{"compound": "CdI2-type MgI2", "space_group": "No. 164", "method": "optB88-vdW", "frequency of the lowest Γ-point optical mode (negative values denote imaginary frequencies) [cm^-1]": 66.59}
{"compound": "Pt2Cu3Al5", "space_group": "No. 123", "method": "PET-OMat-S (machine-learned potential)", "frequency of the lowest Γ-point optical mode (negative values denote imaginary frequencies) [cm^-1]": 53.33}
{"compound": "SrGaGeH", "space_group": "No. 156", "system": "using the CaGaGeH cell parameters", "method": "GGA-PBE", "frequency of the lowest Γ-point optical mode (negative values denote imaginary frequencies) [cm^-1]": 128.3}
{"compound": "Bi2RuFeO6", "space_group": "No. 146", "method": "PET-OMat-S (machine-learned potential)", "frequency of the lowest Γ-point optical mode (negative values denote imaginary frequencies) [cm^-1]": 84.90}
{"compound": "ThB6", "space_group": "No. 221", "method": "MACE-MPA-0 (machine-learned potential)", "frequency of the lowest Γ-point optical mode (negative values denote imaginary frequencies) [cm^-1]": 130.8}
{"compound": "hexagonal close-packed Mn", "method": "GGA-PBE", "remark": "doubtful", "frequency of the lowest Γ-point optical mode (negative values denote imaginary frequencies) [cm^-1]": 108.2}
{"compound": "GeSiO4", "space_group": "No. 65", "method": "r2SCAN meta-GGA", "frequency of the lowest Γ-point optical mode (negative values denote imaginary frequencies) [cm^-1]": 196.0}
{"compound": "MgCd5Se3Te3", "space_group": "No. 156", "method": "GGA-PBEsol", "frequency of the lowest Γ-point optical mode (negative values denote imaginary frequencies) [cm^-1]": 18.99}
{"compound": "SnSiO4", "space_group": "No. 65", "method": "CHGNet 0.3.0 (machine-learned potential)", "frequency of the lowest Γ-point optical mode (negative values denote imaginary frequencies) [cm^-1]": 118.3}
{"compound": "Zn2PbBi", "space_group": "Pm", "method": "PET-OMat-S (machine-learned potential)", "remark": "doubtful", "frequency of the lowest Γ-point optical mode (negative values denote imaginary frequencies) [cm^-1]": 31.46}
{"compound": "zinc-blende HgSe", "system": "(001)-plane biaxial strain: +4.5%, cell clamped out of plane", "method": "GGA-PBEsol", "frequency of the lowest Γ-point optical mode (negative values denote imaginary frequencies) [cm^-1]": 95.91}
{"compound": "CdMg4SeTe4", "space_group": "No. 166", "method": "MACE-MPA-0 (machine-learned potential)", "frequency of the lowest Γ-point optical mode (negative values denote imaginary frequencies) [cm^-1]": 30.11}
{"compound": "La2FeCoSi2", "space_group": "P-4m2", "method": "PET-OMat-S (machine-learned potential)", "frequency of the lowest Γ-point optical mode (negative values denote imaginary frequencies) [cm^-1]": 97.06}
{"compound": "Ta4NbMoC2N4", "space_group": "No. 156", "method": "MACE-MPA-0 (machine-learned potential)", "frequency of the lowest Γ-point optical mode (negative values denote imaginary frequencies) [cm^-1]": 39.91}
{"compound": "SiGe", "space_group": "No. 164", "method": "DFT-LDA", "frequency of the lowest Γ-point optical mode (negative values denote imaginary frequencies) [cm^-1]": 72.67}
{"compound": "LiAg2Al2", "space_group": "No. 129", "method": "PET-OMAD-S (machine-learned potential)", "frequency of the lowest Γ-point optical mode (negative values denote imaginary frequencies) [cm^-1]": 38.86}